[DFT (PBEsol)] Cu→Ru substitution (Cu in place of Ru) at the Σ3 (112)[1-10] symmetric tilt GB in CsCl-structure RuAl, areal solute density 1/0.87 nm⁻² (remark: not checked against measurements): impurity segregation energy at the most favourable site with respect to a substitutional lattice site in bulk RuAl (negative = exothermic) = -0.15 eV